Nb4NiAs (space group P4/mcc) / r²SCAN / field gradient Vzz (Nb): 4.21 ×10²¹ V/m² / field gradient's asymmetry (Nb): 0.58 / quadrupole coupling size (Nb): 32.5 MHz / highest NQR line (Nb): 5.27 MHz / field gradient Vzz (Ni): 5.12 ×10²¹ V/m² / field gradient's asymmetry (Ni): 0.00
PtYP (space group P63/mmc) / r²SCAN / field gradient Vzz (Y): -0.15 ×10²¹ V/m² / field gradient's asymmetry (Y): 0.00 / field gradient Vzz (P): -3.02 ×10²¹ V/m² / field gradient's asymmetry (P): 0.00
ordered K0.5Na0.5I (space group R-3m) / r2SCAN+rVV10 / field gradient Vzz (K): -0.48 ×10²¹ V/m² / field gradient's asymmetry (K): 0.00 / quadrupole coupling size (K): 0.704 MHz / highest NQR line (K): 0.352 MHz / field gradient Vzz (Na): 0.109 ×10²¹ V/m² / field gradient's asymmetry (Na): 0.00
Al2Ir2Mg (space group P4/mbm) / r²SCAN / field gradient Vzz (Mg): 0.71 ×10²¹ V/m² / field gradient's asymmetry (Mg): 0.00 / quadrupole coupling size (Mg): 3.42 MHz / highest NQR line (Mg): 1.03 MHz / field gradient Vzz (Al): -1.57 ×10²¹ V/m² / field gradient's asymmetry (Al): 0.29
CuLaSrS3 (space group Pnma) / r²SCAN / field gradient Vzz (Sr): -1.51 ×10²¹ V/m² / field gradient's asymmetry (Sr): 0.79 / quadrupole coupling size (Sr): 11.1 MHz / highest NQR line (Sr): 1.75 MHz / field gradient Vzz (La): -4.30 ×10²¹ V/m² / field gradient's asymmetry (La): 0.13
ordered W0.25Mo0.75B (space group Amm2) / r²SCAN / field gradient Vzz (W): 3.92 ×10²¹ V/m² / field gradient's asymmetry (W): 0.49
GdYO4H2 (space group Pm) / r²SCAN / field gradient Vzz (Gd): -3.41 ×10²¹ V/m² / field gradient's asymmetry (Gd): 0.59 / quadrupole coupling size (Gd): 105 MHz / highest NQR line (Gd): 55.2 MHz / field gradient Vzz (Y): -2.09 ×10²¹ V/m² / field gradient's asymmetry (Y): 0.63
olivine-type SnMg2Se4 / r2SCAN+rVV10 / field gradient Vzz (Sn): -2.49 ×10²¹ V/m² / field gradient's asymmetry (Sn): 0.61
SnCu2Pd3 (space group Cmmm) / r²SCAN / field gradient Vzz (Sn): 1.83 ×10²¹ V/m² / field gradient's asymmetry (Sn): 0.78
MgZr6O12 (space group R-3) / r²SCAN / field gradient Vzz (Mg): 1.48 ×10²¹ V/m² / field gradient's asymmetry (Mg): 0.00 / quadrupole coupling size (Mg): 7.12 MHz / highest NQR line (Mg): 2.14 MHz / field gradient Vzz (Zr): 5.46 ×10²¹ V/m² / field gradient's asymmetry (Zr): 0.76
RhCr2Ag2S6 (space group C2/m) / r²SCAN / field gradient Vzz (Rh): -0.94 ×10²¹ V/m² / field gradient's asymmetry (Rh): 0.19
Bi2FeNb4 (space group I4/mcm) / r²SCAN / field gradient Vzz (Bi): -5.82 ×10²¹ V/m² / field gradient's asymmetry (Bi): 0.75 / quadrupole coupling size (Bi): 59.4 MHz / highest NQR line (Bi): 9.43 MHz